Computed values

Pd₄Te₃SeI₈ (Cm) by r²SCAN+D3(BJ) (remark: doubtful: the gap is so narrow that the bands may be crossed or inverted) -> calculated band gap 0.06 eV
BiRh₆Mg₅ (Cmmm), (010) facet, 19.8-Å-thick slab by HSE06 -> calculated band gap 0.00 eV